Simulation summary

r²SCAN+rVV10 predicts that the ligand transfer F* + Ga(CH3)3 → CH3* + GaF(CH3)2, which hands CH3 to a top Al atom (originally bonded to 4 F and 2 O) on amorphous AlOF model (A = 1.39 nm² per surface cell) (remark: one site of one small amorphous model; the starting site has a lower form) has a C-Al distance at the transition state (a bond that the reaction forms) of 2.21 Å, a Ga-F distance at the transition state (a bond that the reaction forms) of 2.14 Å, a Ga-C distance at the transition state (a bond that the reaction breaks) of 2.12 Å, a F-Al distance at the transition state (a bond that the reaction breaks) of 3.29 Å and a lower bound on the transition state's imaginary frequency of 236 cm-1.